| Compound | Symmetry | Theory | Result |
|---|---|---|---|
| Mg6NiO8 | Fm-3m | r²SCAN+U | formation energy per atom -2.63 eV atom⁻¹ |
| CdZnSn2O6 | R3 | r²SCAN | formation energy per atom -1.67 eV atom⁻¹ |
| W3Al | No. 223 | r²SCAN | formation energy per atom -0.08 eV atom⁻¹ |
| Cs2NaYH3F3 | No. 160 | HSE06 | computed electronic band gap 5.23 eV |